DFT results

hydroxylated monoclinic HfO₂(001) with 7.6 bridging OH/nm², reaction O-H* + MoO2Cl2 → O-MoO2Cl* + HCl (first ligand exchange), lateral cell area of 1.06 nm² | r2SCAN+rVV10 | difference in zero-point energy between the transition state and the adsorbed state: -0.13 eV | ZPE(TS) − ZPE(separated reactants): -0.08 eV | ΔZPE_ads before reaction: 0.04 eV | change in the reaction energy on including ZPE, for separated reactants going to separated products: -0.12 eV